First-principles data

DD-PBE0 on HSE06 geometries predicts that F substituting for C paired with a Si-on-C antisite in 4H-silicon carbide in P63mc (4H polytype, charge 0, spin 1/2, on the quasi-cubic site of C and the quasi-cubic site of C, about C1 symmetry, nucleus: Si with 4 C at 1.85 to 1.90 Å, 2.97 Å from the atom with the most spin) has a N↑ − N↓ in the atom's Voronoi cell of 0.017 electrons.